Calculated properties

monoclinic Y2O3 (C2/m), (010) in-plane biaxial strain of +4.5% | vdW-DF | calculated smallest direct gap 4.192 eV; vs measured: unstrained Y2O3 (cubic, Ia-3): band gap 5.6 eV
C4Cl4S3 (P-1), at 3 GPa | rVV10 | calculated smallest direct gap 1.407 eV